DFT results

Formula; Space group; Case; Functional; Remark; Result
SnSe; I4/mmm; P = 2 GPa; DFT-HSE06; -; density of states within about 0.2 eV of the Fermi energy 0.076 states/eV per atom
VC; Cmcm; keeping the VB lattice; DFT-r2SCAN; -; "density of states within about 0.2 eV of the Fermi energy 0.771 states/eV per atom; mean Fermi velocity ⟨vF⟩ 3.808 10⁵ m/s"
TaNi3; P63/mmc; -; r²SCAN+rVV10; -; density of states within about 0.2 eV of the Fermi energy 0.485 states/eV per atom
CoPdNi4; Cmmm; +1.5% biaxial strain in the (001) plane; HISS; doubtful: the cell isn't fully relaxed; "density of states within about 0.2 eV of the Fermi energy 0.254 states/eV per atom; spin polarization P close to the Fermi level -21.31 %; highest spin magnetic moment among all atomic sites 2.078 μB; strain energy per atom 20.95 meV per atom; average in-plane normal stress (+ tensile, − compressive) 1.965 GPa"
NbNiPt; C2/c; -; DFT-PBEsol; -; density of states within about 0.2 eV of the Fermi energy 0.698 states/eV per atom
Zr2Cu3Ga; R-3m; -; DFT-HSE06; -; "density of states within about 0.2 eV of the Fermi energy 0.405 states/eV per atom; spin polarization P close to the Fermi level -14.33 %; highest spin magnetic moment among all atomic sites 0.956 μB"
MoS2; P63mc; -; r²SCAN+rVV10; -; density of states within about 0.2 eV of the Fermi energy 0.380 states/eV per atom
SnGe; P-6m2; uniaxially strained by -1.5% along [0001]; DFT-PBEsol; -; "density of states within about 0.2 eV of the Fermi energy 0.050 states/eV per atom; strain energy per atom 2.255 meV per atom; uniaxial tensile stress (negative in compression) -1.702 GPa"
ScHfO2; P63/mmc; -; DFT-r2SCAN; -; density of states within about 0.2 eV of the Fermi energy 0.417 states/eV per atom
ZrV2S4Se2; P-3m1; -; DFT (LDA); -; "density of states within about 0.2 eV of the Fermi energy 0.559 states/eV per atom; spin polarization P close to the Fermi level 6.04 %; highest spin magnetic moment among all atomic sites 0.528 μB"
SrNi2Si2N; I4/mmm; uniaxially strained by +2% along [100]; DFT-PBEsol; -; "density of states within about 0.2 eV of the Fermi energy 0.331 states/eV per atom; strain energy per atom 1.975 meV per atom; uniaxial tensile stress (negative in compression) 2.314 GPa"
C54-TiSi2; -; -; DFT-PBEsol; -; density of states within about 0.2 eV of the Fermi energy 0.367 states/eV per atom
SbTe2; C2/m; keeping the AsTe2 lattice; DFT (LDA); -; density of states within about 0.2 eV of the Fermi energy 0.402 states/eV per atom
RuRhPtAl3; Amm2; ε_biax = +3% in the (001) plane; vdW-DF-cx; -; density of states within about 0.2 eV of the Fermi energy 0.244 states/eV per atom
LuCuGe; P63mc; -; MS0; -; density of states within about 0.2 eV of the Fermi energy 0.136 states/eV per atom
SrCuGe; P63/mmc; ε_biax = +1.6% in the (11-20) plane; DFT-HSE06; -; "density of states within about 0.2 eV of the Fermi energy 0.409 states/eV per atom; strain energy per atom 2.581 meV per atom; average in-plane normal stress (+ tensile, − compressive) 1.157 GPa"